Calculated properties

We ran r²SCAN+rVV10 on H2 adsorbed on O-WF₅*-bearing amorphous Al₂O₃ surface with 7.2 OH per nm², made by O-H* + WF₆ → O-WF₅* + HF (1.11 nm² cell) (remark: one patch of a glass that a learned potential made; the precursor's own reaction is doubtful; the slab has a lower form) and found that its adsorption-induced change in cell dipole moment, positive with the positive end outward is 0.01 e Å, its ZPE correction to the adsorption energy is 0.08 eV and its ΔS_ads^harm at 250 °C, 1 bar is -91 J/(mol K).
When octylphosphonic acid adsorbed on bare TiN(100) (1.78 nm² cell) is calculated with r²SCAN+rVV10 (remark: crowded by its periodic images; the adsorbed molecule has all but reacted), the adsorption-induced change in cell dipole moment, positive with the positive end outward is -0.02 e Å, the adsorbate-induced work function shift is 0.01 eV, the ZPE correction to the adsorption energy is 0.07 eV and the ΔS_ads^harm at 250 °C, 1 bar is -284 J/(mol K).
When PCl3 adsorbed on clean Si₀.₅Ge₀.₅(100)-p(2×2) with buckled dimers (1.22 nm² cell) is calculated with r²SCAN+rVV10 (remark: one random arrangement of the alloy), the adsorption-induced change in cell dipole moment, positive with the positive end outward is 0.31 e Å, the ZPE correction to the adsorption energy is 0.04 eV and the ΔS_ads^harm at 250 °C, 1 bar is -169 J/(mol K).
We ran r²SCAN+rVV10 on MoCl5 adsorbed on bare Mo(110) (1.12 nm² cell) (remark: a lower, reacted state exists) and found that its adsorption-induced change in cell dipole moment, positive with the positive end outward is -0.53 e Å, its adsorbate-induced work function shift is 0.80 eV, its ZPE correction to the adsorption energy is 0.01 eV and its ΔS_ads^harm at 250 °C, 1 bar is -188 J/(mol K).
When H2 adsorbed on a full inhibitor layer of bis(dimethylamino)dimethylsilane (bound by SiMe2(NMe2)2 → SiC4H12N* + C2H6N*; 1.3 per nm²) on clean W(110) (1.48 nm² cell) is calculated with r²SCAN+rVV10, the adsorption-induced change in cell dipole moment, positive with the positive end outward is 0.00 e Å, the adsorbate-induced work function shift is 0.00 eV, the ZPE correction to the adsorption energy is 0.03 eV and the ΔS_ads^harm at 250 °C, 1 bar is -51 J/(mol K).
When RuO4 adsorbed on Cu native-oxide surrogate, Cu₂O(100) with 5.6 bridging OH per square nanometer (1.43 nm² cell) is calculated with r²SCAN+rVV10 (remark: an electron probably moves on adsorption), the adsorption-induced change in cell dipole moment, positive with the positive end outward is -0.47 e Å, the ZPE correction to the adsorption energy is -0.02 eV and the ΔS_ads^harm at 250 °C, 1 bar is -153 J/(mol K).
We ran r²SCAN+rVV10 on H2 adsorbed on hydroxylated monoclinic ZrO2(-111), with 4.5 bridging OH per nm², carrying the product of MoCl5 → MoCl4* + Cl* (1.33 nm² cell) (remark: the precursor's own reaction is doubtful; the reference surface relaxed to a lower form) and found that its adsorption-induced change in cell dipole moment, positive with the positive end outward is 0.02 e Å, its ZPE correction to the adsorption energy is 0.07 eV and its ΔS_ads^harm at 250 °C, 1 bar is -84 J/(mol K).
We ran r²SCAN+rVV10 on acetic acid adsorbed on amorphous TiO2 with 4.1 OH per nm² (1.46 nm² cell) (remark: one patch of a glass that a learned potential made) and found that its adsorption-induced change in cell dipole moment, positive with the positive end outward is 0.27 e Å, its ZPE correction to the adsorption energy is 0.06 eV and its ΔS_ads^harm at 250 °C, 1 bar is -188 J/(mol K).
When acetic acid adsorbed on amorphous MoO3 with 4.1 OH per nm² (a model of molybdenum's native oxide) (1.46 nm² cell) is calculated with r²SCAN+rVV10 (remark: one patch of a glass that a learned potential made), the adsorption-induced change in cell dipole moment, positive with the positive end outward is 0.39 e Å, the ZPE correction to the adsorption energy is 0.05 eV and the ΔS_ads^harm at 250 °C, 1 bar is -178 J/(mol K).
When trimethylindium adsorbed on a-SiO₂ (4.1 OH/nm²) (1.45 nm² cell) is calculated with r²SCAN+rVV10 (remark: one patch of a glass that a learned potential made; the slab has a lower form), the adsorption-induced change in cell dipole moment, positive with the positive end outward is 0.15 e Å, the ZPE correction to the adsorption energy is 0.07 eV and the ΔS_ads^harm at 250 °C, 1 bar is -189 J/(mol K).
We ran r²SCAN+rVV10 on dimethylbis(methylcyclopentadienyl)hafnium adsorbed on AlN(0001) surface terminated by NH₂ on three quarters of the top Al and by NH₃ on the remaining quarter (1.00 nm² cell) (remark: the polar slab has an unscreened field) and found that its adsorption-induced change in cell dipole moment, positive with the positive end outward is 0.21 e Å, its ZPE correction to the adsorption energy is 0.01 eV and its ΔS_ads^harm at 250 °C, 1 bar is -183 J/(mol K).
When B2H6 adsorbed on H/Si(100)-(2×1) at one H per dimer atom (1.18 nm² cell) is calculated with r²SCAN+rVV10, the adsorption-induced change in cell dipole moment, positive with the positive end outward is 0.00 e Å, the ZPE correction to the adsorption energy is 0.03 eV and the ΔS_ads^harm at 250 °C, 1 bar is -114 J/(mol K).